barium arsenide (Ba₃As₂) (P-3m1, No. 164) | r²SCAN+rVV10 | atomic volume: 37.5 A^3/atom
Y₄RhPt₃ (Pmm2, No. 25) | r²SCAN | formation enthalpy: -1.21 eV/atom
Sc6RhGa5 (Cmmm) | r²SCAN | elastic constant C11: 167 GPa | elastic constant C12: 28.0 GPa | elastic constant C13: 82.4 GPa | elastic constant C22: 173 GPa | elastic constant C23: 75.9 GPa | elastic constant C33: 116 GPa
Mn₃Pd₂₀P₆ (Fm-3m, No. 225) | r²SCAN | shear modulus: 40.9 GPa | Young's modulus (Y): 113 GPa | lateral contraction ratio ν: 0.39 | density: 9.53 g/cc | bulk modulus of elasticity: 169 GPa | Ranganathan–Ostoja-Starzewski anisotropy index: 0.10
Rb₂AgPu₃O₁₂ (R-3m, No. 166) | r²SCAN+U | Pu 5f PDOS per atom integrated over occupied states: 4.8 | Pu 5f-band center vs. VBM (occupied states): -2.12 eV | O 2p PDOS per atom integrated over occupied states: 4.4 | O 2p-band center vs. VBM (occupied states): -2.54 eV
olivine-type calcium thiosilicate | r²SCAN shifted to the HSE06 gap | index of refraction along a at a wavelength of 589 nm: 2.10 | index of refraction along b at a wavelength of 589 nm: 2.10 | RI at 589 nm (along c): 2.13
VSbSe4 (C2/m) | r²SCAN+rVV10 | V-site Vzz: -7.16 ×10²¹ V/m² | quadrupole asymmetry parameter for vanadium: 0.52 | abs(CQ) for V: 9.01 MHz | highest-frequency V NQR line: 1.87 MHz | Sb-site Vzz: 2.19 ×10²¹ V/m² | quadrupole asymmetry parameter for antimony: 0.96
La₂RhPd₃In₂ (P3m1, No. 156) | r²SCAN | imaginary dielectric function ε2 (interband only) at 0.5 eV: 91 | imaginary dielectric function ε2 (interband only) at 0.75 eV: 42 | imaginary dielectric function ε2 (interband only) at 1 eV: 25 | imaginary dielectric function ε2 (interband only) at 1.25 eV: 18 | imaginary dielectric function ε2 (interband only) at 1.5 eV: 16 | imaginary dielectric function ε2 (interband only) at 2 eV: 10